First-principles data

Formula & Case & Functional & Remark & Result \\
\hline
rupture of the Si–F bond on acid (H$_3$O⁺) hydrolysis of SiH$_3$-F in water & microsolvated by 3 extra waters, 1 mol/L etchant, associative route & r2SCAN-D4/SMD//B3LYP-D4 & this method missed its lab check; probably too high, as the hydronium must stay beside the bond & ΔG‡ at 25 °C (maximum rise in G from the reactants or any prior minimum) 69.7 kJ/mol; log10 of the reaction rate per bond in 1/s from the Eyring equation at 25 °C with 1 M etchant 0.6 \\
saddle point for O migration into the Pd(111) surface & between the most favorable site in the first 2.15 Å below the surface and the most favorable one 2.15–4.3 Å down, 1.7 O atoms/nm² & rev-vdW-DF2 & - & Δz of O from the topmost clean-surface atoms (positive outward) -2.02 Å; shortest d(O–Pd) 1.90 Å; net charge on oxygen (Bader partitioning) -0.71 e \\
the gas-phase abstraction AlCl3 + CH3 → AlCl2 + CH3Cl & - & PW6B95-D3(BJ)//ωB97X-D3(BJ) & - & ΔH$_r$(T = 298 K) 121.6 kJ/mol \\
MoCl$_5$ adsorbed on Mo(321) already carrying 10.8 O adatoms per square nanometre & A = 1.11 nm² & rev-vdW-DF2 & the layer rearranges into a higher form than its reference, and a lower one may exist; an adsorbed state may be short-lived; it may split as it lands & net Bader charge of the adsorbate -1.12 e; adsorbate-induced work function change 0.81 eV; highest unscaled harmonic adsorbate frequency ω$_{max}$ 352 cm^-1 \\
a free-standing (001) film of 6 cation layers cut from θ (C2/m) Al2O3 & indexed on a 11.8 × 2.9 × 5.6 Å cell, 2×1 cell, with 2 × (O replaced by 2 F) on each face per 34 Å² cell & LDA on r2SCAN+rVV10 geometries & not checked against measurements & γ$_{surf}$ (mean of both faces, relative to the crystal and free HF and H2O at 0 K) -0.69 J m⁻²; energy relative to the bulk α (corundum, R-3c) phase and free HF and H2O at 0 K 4.2 meV per cation; energy of the crystal that it was cut from relative to the bulk α (corundum, R-3c) phase 127.8 meV per cation; substitution energy per O replaced with 2 F, relative to the clean slab, with HF as reactant and H$_2$O as by-product (negative if exothermic) -3.558 eV; absolute difference in E$_{vac}$ between the top and bottom surfaces 0.00 eV \\
V_O + 2 H near the a-Al$_2$O$_3$/a-InGaZnO$_4$ interface & at a depth of 5.1 Å in amorphous Al$_2$O$_3$ from interface 2 & r2SCAN meta-GGA & one site in one model; the passivant doesn't stay bonded at the defect; this method missed its lab check & O–H separation at charge state +4 0.970 Å; harmonic wavenumber of the O-H stretching vibration for charge state +4 3656 cm^-1; anharmonically corrected O-H stretching frequency, q = +4 3456 cm^-1; harmonic O-D bond-stretching wavenumber, charge state q = +4 2662 cm^-1; anharmonically corrected O-D stretch wavenumber for charge state +4 2556 cm^-1 \\
amorphous In-Ga-Zn-O (In:Ga:Zn = 10:1:1) & In atom (neighbours O at 2.12, 2.12, 2.14, 2.18 and 2.53 Å; H at 2.23 Å; nearest metal In at 3.37 Å; 2.23 Å from the defect) at interstitial H (charge 0; as H on metal; nearest metals Zn at 1.7 Å, In at 2.2 Å, In at 2.8 Å, In at 3.0 Å and Ga at 3.2 Å) & r2SCAN meta-GGA & a learned potential made the glass; the structure isn't a minimum in HSE06; this method's Ga and In couplings were 30 to 70% too small in two measured radicals; the isotropic part lacks core polarization; this form is never the stable one in HSE06 & A$_{iso}$(¹¹⁵In) -95.0 MHz; ¹¹⁵In A-tensor principal value (smallest by absolute value) -82.0 MHz; second-strongest principal hyperfine coupling to the indium-115 nucleus -100 MHz; ¹¹⁵In hyperfine coupling tensor principal component (largest in magnitude) -102 MHz \\
an isolated pair of neutral Al and V atoms & lowest electronic state found, classical scattering by the repulsive part of the potential, V striking Al at rest, by laboratory energy & scalar-relativistic r2SCAN & not checked against measurements & nuclear stopping power per unit atomic number density at 289 eV 404 eV Å²; nuclear stopping power per unit atomic number density at 866 eV 685 eV Å²; nuclear stopping power per unit atomic number density at 2888 eV 1010 eV Å²; nuclear stopping power per unit atomic number density at 8664 eV 1360 eV Å² \\